Cobalt-site ruthenium (Ru_Co) in β-cobalt aluminide (6.25% Ru substitution) was studied in rev-vdW-DF2, where its near-Fermi-level density of states (DOS, window half-width ≈ 0.4 eV) equals 0.390 states/eV per atom. A neutral lanthanum vacancy defect (Vac_La) (site 5 of 5) in La₅YO₉ (P3m1) (supercell size: 45 atoms) was studied in DFT (PBE), where its average outward displacement of the defect's nearest neighbors equals 0.353 Å and its maximum change in position of a host atom equals 0.699 Å. Within DFT (LDA), As substituting for S (next to 3 Cr) in MoCrS4 (P-6m2) (25% As) (remark: doubtful: the moment doesn't fit the electron count, so bands are partly filled on this k-mesh) is found to have a net spin magnetisation per cell of 0.800 μB and a max. atomic spin moment m_s of 0.660 μB. AuCuIn₄ (I422) was studied in DFT (PBE), where its near-Fermi-level density of states (DOS, window half-width ≈ 0.4 eV) equals 0.354 states/eV per atom. Within PBEsol+D3(BJ), the (111) surface of cubic SrF2 (Fm-3m) (16.6 Å film) is found to have a surface energy σ of 0.70 J/m². Experimentally, the (111) surface of SrF2 (Fm-3m) has a surface energy of 0.356 J/m² (single crystal, (111) face, cleavage). Within DFT (PBE), a neutral ruthenium vacancy defect (Vac_Ru) (next to 8 Ga) in Ru₆Ga₅Al (Pmmm) (24-atom simulation cell, with respect to the elemental phases) is found to have a ΔE_f of 0.45 eV. vacancy-ordered double perovskite cesium tin(IV) chloride was studied in HSE06@PBE, where its theoretical band gap E_g equals 3.97 eV. In experiments on Cs2SnCl6 (Fm-3m), the band gap is 3.9 eV (vacancy-ordered double perovskite). Within DFT (PBEsol), a (112̄0)-oriented surface of Cs₂BrCl (R3̄m) (7.5 Å slab) is found to have an electron affinity of 1.47 eV. CdZn₄SSe₄ (Cm) was studied in HSE06@PBE, where its theoretical largest energy gap near the Fermi level equals 1.785 eV and its theoretical E_gap (HOMO-LUMO) equals 1.785 eV. Within PBE+D3(BJ), As substituting for S (site 2 of 3) in NbWS3Te (P3m1) (1 in 12) is found to have a substitution energy E_sub of 1.93 eV. Within PET-OMat-S (machine-learned potential), a 2D slab of AlGaN₂ is found to have a max. Γ phonon freq. (computed cell) of 862.8 cm⁻¹. The (001) surface of tetragonal LaC2 (I4/mmm) (13.1 Å film) was studied in DFT (r2SCAN), where its near-Fermi-level density of states (DOS, window half-width ≈ 0.2 eV) equals 0.332 states/eV per atom.